Relaxed structures from a DFT study of interstitial Fe in Al7BN8 (Cm)

They can include metastable forms and reference structures, such as a clean host or a free molecule. Learned potentials proposed many of the starting structures, and made any amorphous part.

A periodic cell (Al42B6FeN48, charge +4, atomic moments summing to 1.9 μB), relaxed in r2SCAN with forces of up to 0.21 eV/Å left:
97
Lattice="9.7657 0 0.0055 4.8829 -9.1373 0.0027 -0.0177 0 -10.5579" pbc="T T T"
Al 4.966 -6.148 -10.544
N 12.862 -6.13 -10.547
N 2.89 -3.137 -10.531
Al 9.684 -0.04 -10.54
N 7.949 -3.021 -10.373
Al 7.256 -4.615 -9.682
Al 2.847 -1.52 -9.688
N 5.274 -1.544 -9.651
Al 7.134 -1.484 -9.703
N 5.459 -7.688 -9.624
Al 7.33 -7.649 -9.628
Al 12.215 -7.597 -9.638
N 10.327 -7.547 -9.623
Al 2.563 -4.716 -9.55
N 5.411 -4.586 -9.62
N 10.358 -4.519 -9.609
N 10.344 -1.557 -9.586
Fe 9.015 -2.867 -8.791
Al 4.918 -7.557 -7.863
N 7.989 -4.396 -7.868
N 7.766 -1.77 -7.865
N 2.976 -1.687 -7.88
Al 9.846 -7.671 -7.839
N 12.793 -7.546 -7.792
Al 9.968 -4.738 -7.791
Al 4.931 -4.612 -7.831
Al 4.876 -1.568 -7.815
Al 1.114 -1.348 -7.802
N 7.926 -7.674 -7.73
N 3.019 -4.852 -7.744
N 10.367 -3.021 -7.121
N 10.614 -6.197 -6.956
N 5.564 -6.075 -6.983
Al 7.389 -6.005 -6.952
Al 2.541 -3.249 -6.979
N 5.65 -3.077 -6.992
N 5.528 -0.064 -7.007
Al 7.384 -0.034 -6.989
N 5.808 -8.935 -6.906
B 12.248 -6.201 -6.944
B 7.224 -3.003 -6.924
B 7.284 -8.625 -6.712
N 7.88 -9.015 -5.378
N 12.759 -6.137 -5.392
N 7.817 -3.026 -5.429
Al 9.788 -9.116 -5.26
Al 4.888 -6.089 -5.253
N 3.096 -3.05 -5.276
Al 9.71 -3.012 -5.328
N 7.991 -0.018 -5.266
Al 4.96 -9.096 -5.217
Al 9.873 -6.112 -5.223
N 8.004 -6.046 -5.236
Al 4.976 -3.052 -5.226
Al 2.472 -1.511 -4.453
Al 2.471 -4.576 -4.428
N 10.353 -4.519 -4.424
N 5.463 -1.496 -4.359
Al 7.338 -1.49 -4.356
N 10.363 -1.529 -4.419
Al 12.251 -7.66 -4.347
N 5.485 -7.576 -4.318
N 10.377 -7.634 -4.332
Al 7.357 -7.501 -4.284
N 5.489 -4.584 -4.348
Al 7.355 -4.565 -4.344
Al 4.928 -7.634 -2.553
Al 9.83 -7.587 -2.566
Al 4.978 -4.561 -2.581
Al 9.802 -4.594 -2.638
N 3.038 -4.42 -2.601
N 3.032 -1.671 -2.6
Al 4.968 -1.539 -2.579
Al 9.8 -1.483 -2.635
N 12.781 -7.751 -2.502
N 7.909 -7.473 -2.48
N 7.906 -4.675 -2.489
N 7.9 -1.406 -2.51
B 2.423 -3.053 -2.196
N 10.651 -3.038 -1.942
N 10.563 -9.128 -1.738
B 12.187 -9.117 -1.727
N 5.685 -6.098 -1.722
B 7.311 -6.108 -1.706
N 10.408 -6.053 -1.708
Al 12.244 -6.084 -1.718
N 5.549 -3.049 -1.678
Al 7.41 -3.036 -1.665
N 0.627 -0.03 -1.694
Al 2.461 -0.003 -1.726
N 7.831 -6.103 -0.105
Al 10.759 -3.048 -0.141
N 7.798 -0.013 -0.11
N 7.996 -9.108 0.003
Al 9.866 -9.068 -0.01
Al 9.72 -6.053 -0.008
Al 4.816 -3.121 -0.014

A periodic cell (Al42B6FeN48, charge +2, atomic moments summing to 3.7 μB), relaxed in r2SCAN with forces of up to 0.38 eV/Å left:
97
Lattice="9.7657 0 0.0055 4.8829 -9.1373 0.0027 -0.0177 0 -10.5579" pbc="T T T"
N 8.049 -9.124 -10.544
Al 9.907 -9.106 -10.522
Al 5.026 -6.097 -10.526
N 12.933 -6.078 -10.542
Al 4.903 -3.032 -10.53
N 8.034 -3.034 -10.458
Al 2.549 -4.575 -9.702
Al 7.378 -4.636 -9.742
N 10.459 -4.593 -9.711
Al 2.55 -1.491 -9.701
N 10.46 -1.472 -9.71
Al 7.377 -1.433 -9.742
Al 7.397 -7.661 -9.636
N 5.514 -7.634 -9.611
N 10.397 -7.568 -9.608
Al 12.279 -7.541 -9.633
N 5.509 -4.535 -9.592
N 5.509 -1.53 -9.593
N 8.139 -4.844 -8.026
N 8.14 -1.223 -8.028
Al 10.076 -4.739 -7.944
Al 10.075 -1.325 -7.943
N 7.945 -7.807 -7.773
Al 4.965 -7.553 -7.844
Al 9.848 -7.649 -7.841
N 12.827 -7.4 -7.77
N 2.985 -4.65 -7.805
Al 4.893 -4.597 -7.843
Al 4.895 -1.468 -7.843
N 2.989 -1.413 -7.803
Fe 8.266 -3.034 -7.71
N 10.287 -3.033 -7.063
B 7.363 -9.083 -6.956
N 5.76 -9.042 -6.962
Al 12.286 -9.018 -6.978
Al 7.403 -6.188 -6.982
N 10.644 -6.159 -6.961
B 12.243 -6.122 -6.952
N 5.566 -6.045 -6.973
Al 2.454 -3.031 -6.986
N 5.566 -0.019 -6.973
N 5.512 -3.031 -6.839
B 6.853 -3.034 -6.398
N 7.877 -9.133 -5.382
N 12.76 -6.071 -5.381
Al 4.885 -6.075 -5.253
N 7.766 -3.034 -5.275
Al 4.992 -9.103 -5.24
Al 9.768 -9.128 -5.25
N 12.883 -9.127 -5.244
N 8.001 -6.076 -5.247
Al 9.875 -6.1 -5.238
N 2.999 -3.034 -5.234
Al 9.767 -3.032 -5.248
Al 4.82 -3.033 -5.065
Al 7.379 -7.585 -4.355
Al 12.262 -7.617 -4.352
N 10.333 -4.536 -4.363
N 10.333 -1.528 -4.362
N 5.501 -7.57 -4.349
N 10.384 -7.633 -4.346
Al 7.332 -4.67 -4.256
Al 2.448 -4.551 -4.342
N 5.464 -4.579 -4.304
Al 2.447 -1.517 -4.343
N 5.464 -1.486 -4.304
Al 7.332 -1.397 -4.256
Al 4.959 -7.605 -2.575
Al 9.844 -7.598 -2.572
Al 9.843 -4.574 -2.563
Al 9.843 -1.491 -2.562
N 12.81 -7.722 -2.529
N 7.93 -7.484 -2.533
N 7.932 -4.688 -2.475
Al 4.947 -4.553 -2.52
N 3.035 -4.424 -2.521
N 3.033 -1.643 -2.521
Al 4.946 -1.513 -2.52
N 7.933 -1.381 -2.475
N 10.601 -3.032 -1.754
N 5.562 -9.113 -1.73
Al 7.398 -9.121 -1.701
N 10.605 -9.115 -1.716
B 12.238 -9.081 -1.708
N 5.722 -6.086 -1.721
B 7.356 -6.124 -1.714
N 10.445 -6.088 -1.727
Al 12.281 -6.083 -1.699
B 2.469 -3.034 -1.742
N 5.569 -3.032 -1.682
Al 7.406 -3.034 -1.671
N 12.772 -9.067 -0.169
N 7.89 -6.138 -0.174
N 3.04 -3.033 -0.14
Al 4.911 -9.105 -0.02
Al 9.794 -6.098 -0.017
Al 9.957 -3.032 0.006

A periodic cell (Al42B6FeN48, charge +2, atomic moments summing to 1.9 μB), relaxed in r2SCAN with forces of up to 0.32 eV/Å left:
97
Lattice="9.7657 0 0.0055 4.8829 -9.1373 0.0027 -0.0177 0 -10.5579" pbc="T T T"
Al 9.934 -3.033 -10.551
N 8.044 -9.126 -10.542
Al 9.9 -9.105 -10.524
Al 5.017 -6.098 -10.527
N 12.927 -6.078 -10.54
Al 4.901 -3.032 -10.538
N 8.019 -3.033 -10.465
Al 7.368 -4.645 -9.767
Al 7.367 -1.421 -9.768
Al 2.55 -4.574 -9.701
N 10.458 -4.592 -9.707
Al 2.552 -1.494 -9.701
N 10.46 -1.474 -9.707
Al 7.392 -7.666 -9.632
N 5.51 -7.634 -9.61
N 10.393 -7.568 -9.607
Al 12.275 -7.539 -9.631
N 5.504 -4.535 -9.598
N 5.504 -1.529 -9.598
N 8.134 -4.836 -8.037
N 8.137 -1.228 -8.04
Al 10.059 -4.753 -7.945
Fe 8.277 -3.031 -7.855
Al 10.062 -1.31 -7.945
N 7.943 -7.801 -7.771
Al 9.847 -7.654 -7.84
Al 4.964 -7.55 -7.843
N 12.826 -7.405 -7.769
N 2.988 -4.646 -7.801
Al 4.922 -4.578 -7.834
Al 4.922 -1.487 -7.834
N 2.991 -1.425 -7.802
N 10.184 -3.033 -7.063
N 5.759 -9.042 -6.961
Al 12.287 -9.024 -6.969
Al 7.404 -6.18 -6.972
N 10.64 -6.158 -6.961
N 5.565 -6.046 -6.974
Al 2.438 -3.034 -6.989
N 5.566 -0.019 -6.973
B 7.363 -9.079 -6.949
B 12.246 -6.122 -6.948
N 5.637 -3.032 -6.849
B 7.018 -3.034 -6.393
N 7.876 -9.13 -5.386
N 12.758 -6.074 -5.384
Al 4.881 -6.079 -5.253
N 3.021 -3.033 -5.253
Al 4.991 -9.11 -5.235
Al 9.764 -9.125 -5.25
N 12.881 -9.135 -5.236
N 7.998 -6.068 -5.239
Al 9.874 -6.092 -5.233
Al 9.698 -3.032 -5.222
Al 4.865 -3.033 -5.098
N 7.756 -3.034 -5.14
Al 7.378 -7.585 -4.355
Al 12.26 -7.618 -4.352
N 10.344 -4.531 -4.363
N 10.344 -1.533 -4.362
N 5.5 -7.573 -4.349
N 10.383 -7.629 -4.348
N 5.449 -4.588 -4.303
Al 2.456 -4.543 -4.348
Al 2.456 -1.523 -4.348
N 5.45 -1.478 -4.302
Al 7.319 -4.668 -4.233
Al 7.319 -1.4 -4.233
Al 4.959 -7.604 -2.576
Al 9.843 -7.597 -2.573
Al 9.844 -4.575 -2.564
Al 9.845 -1.49 -2.563
N 12.811 -7.719 -2.53
N 7.929 -7.486 -2.532
N 7.93 -4.7 -2.459
Al 4.937 -4.553 -2.522
N 3.029 -4.425 -2.52
N 3.027 -1.642 -2.52
Al 4.936 -1.512 -2.522
N 7.932 -1.367 -2.459
N 5.562 -9.112 -1.729
Al 7.396 -9.121 -1.702
N 10.603 -9.114 -1.715
B 12.24 -9.078 -1.709
N 5.72 -6.086 -1.718
B 7.358 -6.126 -1.712
N 10.445 -6.089 -1.727
Al 12.279 -6.084 -1.7
B 2.467 -3.035 -1.734
N 5.564 -3.032 -1.69
Al 7.4 -3.034 -1.683
N 10.593 -3.032 -1.75
N 12.774 -9.056 -0.168
N 7.891 -6.149 -0.17
N 3.037 -3.034 -0.148
Al 4.913 -9.105 -0.022
Al 9.795 -6.099 -0.019

A periodic cell (Al42B6FeN48, charge +1, atomic moments summing to 2.8 μB), relaxed in r2SCAN with forces of up to 0.21 eV/Å left:
97
Lattice="9.7657 0 0.0055 4.8829 -9.1373 0.0027 -0.0177 0 -10.5579" pbc="T T T"
Al 4.981 -6.08 -10.552
N 7.983 -3.04 -10.552
N 7.896 -9.136 -10.534
Al 9.862 -3.051 -10.547
Al 9.729 -9.135 -10.388
N 12.621 -9.134 -10.439
N 5.443 -7.635 -9.669
Al 2.482 -4.579 -9.671
Al 7.365 -4.556 -9.668
N 10.37 -4.591 -9.655
N 5.486 -4.539 -9.659
N 10.327 -1.495 -9.666
Al 7.32 -7.629 -9.65
N 10.322 -7.572 -9.6
Al 12.194 -7.502 -9.55
N 5.44 -1.558 -9.601
Al 7.311 -1.628 -9.554
Al 2.439 -1.504 -9.649
Al 4.942 -7.595 -7.877
Al 4.945 -4.573 -7.884
Al 9.828 -4.558 -7.88
Al 9.827 -1.539 -7.873
N 7.893 -7.741 -7.817
Al 9.803 -7.61 -7.826
N 12.793 -7.461 -7.773
N 3.03 -4.677 -7.845
N 7.915 -4.455 -7.843
N 7.912 -1.676 -7.778
Al 4.924 -1.518 -7.827
N 3.015 -1.389 -7.818
N 5.704 -9.134 -7.06
B 7.336 -9.134 -7.031
N 10.434 -9.131 -6.995
N 5.543 -6.081 -7.032
Al 7.378 -6.085 -7.004
N 10.584 -6.077 -7.021
B 12.229 -6.046 -7.019
N 5.699 -3.053 -7.024
B 7.345 -3.089 -7.02
N 10.429 -3.051 -7.027
Al 2.498 -3.046 -7.007
Al 7.392 0 -7.006
N 12.759 -6.02 -5.487
N 7.879 -3.114 -5.49
N 7.905 -9.135 -5.442
Al 5.06 -9.136 -5.3
Al 9.786 -9.135 -5.28
N 12.926 -9.135 -5.262
Al 4.899 -6.078 -5.317
N 8.044 -6.091 -5.287
Al 9.902 -6.071 -5.268
Al 5.025 -3.058 -5.267
Al 9.783 -3.057 -5.313
N 3.166 -3.043 -5.29
Al 12.264 -7.531 -4.519
Al 7.38 -1.603 -4.524
N 5.581 -7.579 -4.447
Al 7.437 -7.595 -4.423
N 5.514 -4.598 -4.36
Al 7.398 -4.624 -4.379
Al 2.516 -4.508 -4.381
N 10.399 -4.536 -4.357
N 10.467 -1.555 -4.445
Al 2.557 -1.539 -4.426
N 10.395 -7.633 -4.346
N 5.513 -1.494 -4.346
N 13.01 -7.288 -2.808
N 8.126 -1.846 -2.812
Fe 12.999 -9.136 -2.66
Al 5.134 -7.47 -2.676
Al 10.015 -1.661 -2.674
Al 9.822 -7.591 -2.568
Al 9.849 -4.6 -2.586
Al 4.968 -4.529 -2.589
Al 4.937 -1.541 -2.57
N 7.905 -7.523 -2.541
N 7.944 -4.777 -2.521
N 3.063 -4.359 -2.524
N 3.019 -1.613 -2.54
N 5.418 -9.135 -1.794
Al 7.334 -9.135 -1.721
B 7.368 -6.066 -1.713
N 10.451 -6.106 -1.717
N 5.762 -6.032 -1.722
Al 12.29 -5.984 -1.733
B 2.485 -3.068 -1.718
Al 7.406 -3.15 -1.734
N 10.642 -3.096 -1.718
N 5.567 -3.025 -1.717
N 10.472 -9.133 -1.559
B 11.886 -9.134 -1.141
N 7.878 -6.102 -0.131
N 2.993 -3.031 -0.134
Al 14.595 -9.134 -0.002
Al 9.766 -6.088 -0.001
N 12.885 -6.093 0.006
Al 4.881 -3.041 -0.001

A periodic cell (Al42B6FeN48, atomic moments summing to 2 μB), relaxed in r2SCAN with forces of up to 0.14 eV/Å left:
97
Lattice="9.7657 0 0.0055 4.8829 -9.1373 0.0027 -0.0177 0 -10.5579" pbc="T T T"
Al 9.876 -9.136 -10.544
N 12.851 -6.087 -10.537
N 7.977 -3.043 -10.514
Al 9.86 -3.046 -10.544
N 3.125 -0.005 -10.546
Al 7.301 -4.61 -9.774
N 5.428 -4.58 -9.672
Al 12.19 -4.597 -9.672
Al 2.51 -1.509 -9.684
Al 7.37 -1.479 -9.696
N 10.424 -1.507 -9.702
N 5.449 -7.655 -9.63
Al 7.336 -7.675 -9.646
N 10.345 -7.594 -9.63
Al 12.222 -7.574 -9.646
N 10.316 -4.595 -9.64
N 5.484 -1.556 -9.646
N 8.131 -1.056 -8.081
N 7.807 -4.743 -7.972
Al 4.886 -7.637 -7.861
Al 9.796 -7.632 -7.862
Al 4.788 -4.696 -7.924
Al 9.752 -4.564 -7.866
Al 4.923 -1.536 -7.881
Al 9.941 -1.421 -7.934
N 7.899 -7.809 -7.802
N 12.738 -7.345 -7.792
N 2.914 -4.674 -7.822
N 3.005 -1.425 -7.812
B 7.019 -3.615 -7.383
N 5.545 -3.199 -7.098
N 5.749 -9.106 -6.995
B 7.342 -9.131 -6.995
Al 12.231 -8.943 -6.987
Al 7.307 -6.237 -6.972
N 5.475 -6.13 -7.003
N 10.52 -6.08 -7.016
B 12.159 -6.049 -7.027
Al 2.433 -3.039 -6.979
N 10.3 -3.01 -6.974
N 5.517 -0.014 -7.006
Fe 7.816 -2.256 -6.622
N 7.88 -9.13 -5.397
N 12.726 -6.075 -5.401
Al 5.028 -9.132 -5.251
Al 4.854 -6.095 -5.278
N 7.987 -6.082 -5.261
Al 9.871 -6.087 -5.254
Al 4.997 -3.074 -5.261
N 3.112 -3.042 -5.265
Al 4.876 -0.002 -5.281
N 12.903 -9.117 -5.25
Al 9.827 -3.046 -5.138
N 8.004 -3.015 -4.855
N 5.497 -7.579 -4.361
Al 7.375 -7.591 -4.361
N 10.375 -7.64 -4.367
Al 12.255 -7.613 -4.362
N 5.486 -4.605 -4.354
Al 2.51 -4.543 -4.359
Al 2.527 -1.536 -4.36
N 5.471 -1.505 -4.36
Al 7.371 -4.624 -4.274
N 10.416 -4.586 -4.324
N 10.435 -1.504 -4.325
Al 7.353 -1.417 -4.224
Al 4.948 -7.622 -2.589
Al 9.833 -7.611 -2.585
Al 4.951 -4.562 -2.574
Al 9.827 -4.598 -2.564
Al 4.94 -1.537 -2.571
Al 9.843 -1.495 -2.566
N 12.8 -7.712 -2.539
N 7.921 -7.506 -2.535
N 7.91 -4.749 -2.454
N 3.038 -4.437 -2.517
N 3.037 -1.657 -2.513
N 7.922 -1.33 -2.44
N 5.545 -9.121 -1.716
N 10.576 -9.134 -1.743
B 12.232 -9.115 -1.698
N 5.692 -6.101 -1.742
B 7.341 -6.119 -1.713
N 10.42 -6.106 -1.71
Al 12.257 -6.089 -1.709
B 2.454 -3.053 -1.729
N 10.572 -3.051 -1.742
N 5.551 -3.047 -1.723
Al 7.39 -3.037 -1.708
Al 2.499 -0.003 -1.71
N 12.73 -9.085 -0.174
N 7.845 -6.151 -0.155
N 2.981 -3.063 -0.141
Al 4.969 -6.127 -0.006
Al 9.743 -6.108 -0.004
Al 4.874 -3.057 -0.012
Al 9.746 -0.006 -0.009

A periodic cell (Al42B6FeN48, charge -1, atomic moments summing to 1.1 μB), relaxed in r2SCAN with forces of up to 0.41 eV/Å left:
97
Lattice="9.7657 0 0.0055 4.8829 -9.1373 0.0027 -0.0177 0 -10.5579" pbc="T T T"
N 8.029 -3.055 -10.551
Al 5.02 -0.018 -10.551
Al 4.895 -6.106 -10.452
Al 9.845 -6.108 -10.481
N 12.809 -6.105 -10.498
Al 9.905 -3.053 -10.547
N 3.144 -0.022 -10.549
N 8.045 -6.117 -10.275
N 5.513 -4.567 -9.65
N 5.531 -1.566 -9.659
Al 7.41 -1.558 -9.669
Al 2.527 -1.516 -9.667
N 10.413 -1.504 -9.654
Al 7.415 -7.671 -9.61
N 10.435 -7.651 -9.629
N 5.511 -7.643 -9.648
Al 12.279 -7.631 -9.632
Al 2.513 -4.58 -9.637
Al 7.417 -4.551 -9.619
N 10.434 -4.559 -9.629
Al 9.86 -7.653 -7.869
Al 4.994 -7.621 -7.86
Al 4.995 -4.584 -7.862
Al 9.862 -4.554 -7.869
Al 4.987 -1.526 -7.886
Al 9.868 -1.541 -7.882
N 7.944 -7.802 -7.77
N 12.847 -7.503 -7.8
N 3.081 -4.706 -7.806
N 7.947 -4.411 -7.775
N 7.958 -1.641 -7.838
N 3.077 -1.43 -7.838
N 10.622 -6.104 -7.052
N 5.592 -6.102 -7.012
Al 7.434 -6.105 -7.005
B 12.266 -6.108 -7.025
Al 2.537 -3.049 -7.003
N 5.738 -3.048 -7.042
B 7.385 -3.05 -7.011
N 10.463 -3.041 -7.011
N 0.853 -0.019 -7.041
B 2.502 -0.019 -7.008
N 5.579 -0.025 -7.011
Al 7.419 -0.021 -6.999
N 7.883 -3.025 -5.466
N 3 -0.044 -5.462
N 12.827 -6.109 -5.44
Al 4.947 -6.103 -5.292
N 8.051 -6.1 -5.269
Al 9.931 -6.101 -5.29
Al 9.782 -3.059 -5.298
N 3.201 -3.041 -5.289
Al 5.072 -3.034 -5.289
Al 0.186 -0.029 -5.287
Al 4.898 -0.005 -5.297
N 8.079 -0.021 -5.282
Al 2.56 -4.553 -4.46
N 10.497 -4.556 -4.47
Al 12.307 -7.656 -4.44
N 5.526 -7.613 -4.361
Al 7.435 -7.629 -4.381
N 10.474 -7.643 -4.448
N 5.525 -4.587 -4.364
Al 7.435 -4.571 -4.388
Al 2.539 -1.57 -4.374
N 10.416 -1.571 -4.359
N 5.535 -1.494 -4.364
Al 7.422 -1.498 -4.373
N 8.211 -7.979 -2.777
N 8.277 -4.189 -2.812
Al 9.999 -7.709 -2.655
Al 4.82 -4.463 -2.651
Al 10.075 -4.46 -2.676
N 12.724 -7.77 -2.563
Al 4.825 -7.74 -2.648
N 2.953 -4.437 -2.573
Al 4.984 -1.529 -2.587
Al 9.859 -1.531 -2.583
N 3.08 -1.736 -2.521
N 7.953 -1.329 -2.519
B 6.468 -6.044 -1.916
Fe 8.136 -5.994 -1.946
N 5.1 -6.106 -1.759
N 10.39 -6.085 -1.751
N 5.579 -9.133 -1.743
Al 12.284 -6.105 -1.71
N 5.582 -3.07 -1.749
B 2.49 -3.019 -1.731
Al 7.442 -2.999 -1.741
N 10.679 -2.991 -1.706
Al 2.555 -0.076 -1.737
N 5.78 -0.052 -1.717
B 7.362 -0.037 -1.737
N 3.056 -3.064 -0.129
N 7.933 -0.007 -0.127
Al 4.942 -3.064 -0.017
Al 0.053 -0.008 -0.018

A periodic cell (Al42B6FeN48, charge -1, atomic moments summing to 1.2 μB), relaxed in r2SCAN with forces of up to 0.16 eV/Å left:
97
Lattice="9.7657 0 0.0055 4.8829 -9.1373 0.0027 -0.0177 0 -10.5579" pbc="T T T"
N 7.98 -9.109 -10.518
Al 9.866 -9.094 -10.52
Al 14.612 -9.124 -10.534
Al 5.022 -6.095 -10.53
N 12.899 -6.066 -10.519
Al 9.765 -6.017 -10.505
Al 9.883 -3.051 -10.524
Al 4.863 -3.018 -10.538
N 7.998 -2.977 -10.493
N 7.956 -6.021 -10.092
N 5.481 -7.637 -9.613
N 10.385 -7.566 -9.616
Al 12.249 -7.549 -9.625
Al 2.521 -4.568 -9.628
N 5.448 -4.514 -9.604
N 10.436 -4.537 -9.584
Al 2.471 -1.48 -9.626
N 5.478 -1.513 -9.626
Al 7.358 -1.48 -9.618
N 10.36 -1.483 -9.623
Al 7.364 -7.643 -9.538
Al 7.329 -4.425 -9.481
Al 4.938 -7.591 -7.84
Al 9.817 -7.606 -7.849
N 12.79 -7.46 -7.775
N 3.023 -4.684 -7.766
Al 4.923 -4.561 -7.824
Al 9.828 -4.528 -7.838
N 7.907 -1.592 -7.797
Al 4.937 -1.492 -7.847
Al 9.82 -1.522 -7.848
N 3.025 -1.4 -7.795
N 7.899 -7.776 -7.712
N 7.904 -4.344 -7.692
N 5.679 -9.133 -7.005
N 10.407 -9.119 -6.982
Al 12.244 -9.109 -6.971
N 5.539 -6.075 -6.985
Al 7.382 -6.059 -6.971
N 10.562 -6.075 -6.996
B 12.208 -6.072 -6.98
Al 2.48 -3.034 -6.963
N 5.676 -3.017 -7.001
B 7.338 -3 -6.953
N 10.41 -3.02 -6.962
B 2.447 -0.006 -6.976
N 12.741 -6.088 -5.39
N 7.838 -2.979 -5.434
N 2.954 -0.042 -5.417
Al 4.871 -6.089 -5.266
Al 0.08 -0.022 -5.271
Al 4.852 0 -5.275
N 12.861 -9.119 -5.244
N 7.992 -6.072 -5.22
Al 9.875 -6.072 -5.235
Al 9.736 -3.053 -5.244
N 3.128 -3.037 -5.241
Al 4.999 -3.031 -5.241
Al 7.323 -7.632 -4.459
N 5.45 -7.616 -4.383
N 10.336 -7.635 -4.357
Al 12.21 -7.628 -4.369
Al 2.51 -4.538 -4.358
Al 7.383 -4.513 -4.384
N 10.422 -4.547 -4.359
N 5.498 -4.586 -4.349
Al 2.46 -1.565 -4.344
N 5.474 -1.484 -4.341
Al 7.355 -1.471 -4.344
N 10.34 -1.548 -4.329
N 8.129 -4.03 -2.794
N 7.836 -7.755 -2.664
Al 4.831 -7.738 -2.629
Al 9.782 -7.604 -2.577
Al 4.965 -4.572 -2.569
Al 9.776 -1.56 -2.555
Al 4.92 -1.519 -2.572
N 12.73 -7.729 -2.532
Al 9.901 -4.509 -2.55
N 3.047 -4.447 -2.508
N 3.027 -1.689 -2.509
N 7.864 -1.235 -2.492
B 7.081 -6.573 -2.064
N 5.551 -6.245 -1.808
N 10.538 -9.118 -1.723
B 12.18 -9.076 -1.741
N 10.434 -6.116 -1.723
Al 12.272 -6.087 -1.691
B 2.473 -3.03 -1.698
N 5.511 -3.023 -1.703
N 10.656 -3.014 -1.694
Al 7.34 -2.829 -1.678
Al 2.441 -0.111 -1.681
N 0.609 -0.043 -1.708
Fe 7.82 -5.186 -1.282
N 12.736 -9.086 -0.097
N 3.007 -3.013 -0.097

A periodic cell (Al42B6FeN48, charge -1, atomic moments summing to 2.8 μB), relaxed in r2SCAN with forces of up to 0.43 eV/Å left:
97
Lattice="9.7657 0 0.0055 4.8829 -9.1373 0.0027 -0.0177 0 -10.5579" pbc="T T T"
Al 9.914 -6.101 -10.478
N 12.796 -6.1 -10.463
Al 9.909 -3.045 -10.547
Al 5.027 -0.019 -10.55
Al 4.882 -6.101 -10.449
N 8.084 -6.102 -10.324
N 5.525 -7.631 -9.655
N 5.525 -4.569 -9.656
N 5.537 -1.566 -9.659
Al 7.417 -1.558 -9.669
Al 2.534 -1.506 -9.671
N 10.42 -1.497 -9.656
Al 7.427 -7.653 -9.616
N 10.44 -7.657 -9.618
Al 12.284 -7.636 -9.621
Al 2.518 -4.565 -9.626
Al 7.427 -4.55 -9.617
N 10.44 -4.543 -9.619
Al 9.866 -7.651 -7.862
Al 5.001 -7.619 -7.862
Al 5 -4.582 -7.864
Al 9.867 -4.55 -7.862
Al 4.991 -1.523 -7.888
Al 9.873 -1.54 -7.884
N 7.951 -7.784 -7.774
N 12.853 -7.504 -7.794
N 3.087 -4.698 -7.8
N 7.953 -4.419 -7.775
N 7.963 -1.645 -7.839
N 3.082 -1.421 -7.841
N 10.624 -6.1 -7.05
N 5.595 -6.1 -7.014
Al 7.435 -6.101 -6.987
B 12.271 -6.102 -7.02
B 7.387 -3.053 -7.008
Al 2.536 -3.04 -7.003
N 5.742 -3.045 -7.048
N 10.462 -3.038 -7.005
N 0.86 -0.016 -7.049
B 2.505 -0.013 -7.009
N 5.581 -0.025 -7.009
Al 7.422 -0.025 -7.001
N 7.879 -3.032 -5.462
N 2.998 -0.034 -5.462
N 12.827 -6.102 -5.439
Al 4.944 -6.101 -5.295
Al 9.931 -6.101 -5.287
Al 9.777 -3.065 -5.29
N 3.198 -3.032 -5.292
Al 5.068 -3.024 -5.299
Al 0.185 -0.038 -5.3
Al 4.897 0.001 -5.294
N 8.081 -0.032 -5.289
N 8.047 -6.1 -5.248
Al 12.317 -7.661 -4.454
N 10.488 -7.64 -4.459
N 10.49 -4.561 -4.462
Al 2.552 -4.542 -4.461
N 5.514 -7.624 -4.377
Al 7.425 -7.625 -4.362
N 5.511 -4.576 -4.381
Al 7.422 -4.576 -4.358
Al 2.536 -1.565 -4.377
N 10.415 -1.573 -4.361
N 5.533 -1.49 -4.364
Al 7.42 -1.502 -4.374
N 8.272 -7.972 -2.781
N 8.281 -4.215 -2.79
Al 4.806 -7.766 -2.668
Al 10.067 -7.709 -2.654
Al 10.071 -4.489 -2.656
Al 4.806 -4.435 -2.67
N 12.709 -7.798 -2.577
N 2.944 -4.405 -2.583
Al 4.982 -1.522 -2.587
Al 9.863 -1.543 -2.584
N 3.079 -1.725 -2.524
N 7.959 -1.337 -2.519
B 6.279 -6.086 -2.018
N 5.587 -9.136 -1.752
N 4.923 -6.101 -1.767
Fe 7.993 -6.101 -1.811
N 5.586 -3.064 -1.752
Al 2.566 -0.063 -1.75
N 10.451 -6.099 -1.737
Al 12.367 -6.102 -1.71
B 2.486 -3.014 -1.741
Al 7.448 -3.002 -1.748
N 10.677 -2.996 -1.703
N 5.791 -0.066 -1.708
B 7.367 -0.049 -1.742
N 3.061 -3.057 -0.129
N 7.944 -0.006 -0.125
Al 4.947 -3.061 -0.02
N 8.049 -3.057 0.005
Al 0.064 -0.002 -0.023
N 3.167 -0.007 0.002
